crystal	system	method	remark	Bader charge on the reacting Al atom in the transition state [e]	Bader charge on the reacting O atom in the transition state [e]
amorphous Al2O3 film surface with an areal OH density of 7.2/nm²	reaction C4H12NOSi* + H2 → C4H13NOSi + H* at a full inhibitor layer of bis(dimethylamino)dimethylsilane (bound by SiMe2(NMe2)2 + H* → SiC4H12N* + C2H7N; 1.8 per nm²), 1.11 nm² cell	r2SCAN+rVV10	an unconfirmed saddle; one patch of a glass that a learned potential made; the slab has a lower form	2.57	-1.51